DFT results

Task: estimate the AM05 result for SrNiH6 (R-3m).
Answer: me* 0.40 m_0

Q: What does rVV10 give for Cu2SnCl6 (R-3) (remark: doubtful: the gap is so narrow that the bands may be inverted)?
A: The me* is 0.21 m_0.

Task: estimate the DFT-r2SCAN result for BaSr₂CoSi₂O₈ (P3̄m1, trigonal) (remark: doubtful).
Answer: me* 2.73 m_0

Q: What does DFT-PBEsol give for K₂MnCl₄Br₂ (I4/mmm, tetragonal)?
A: The me* is 0.66 m_0.

Task: estimate the vdW-DF2 result for KHI₂ (R3̄m, rhombohedral) (remark: doubtful: it relaxed to a cell whose proportions differ from the given one's by over 8%).
Answer: me* 0.42 m_0

Q: What does DFT-HSE06 give for In₃AlSbAs₃ (R3m, rhombohedral)?
A: The me* is 0.04 m_0.

Q: What does r²SCAN+SOC give for BaCaN₁₂ (Pm, monoclinic)?
A: The me* is 1.93 m_0.

Q: What does DFT-PBEsol give for Cs₂HgGeCl₆ (Fm3̄m, cubic)?
A: The me* is 0.22 m_0.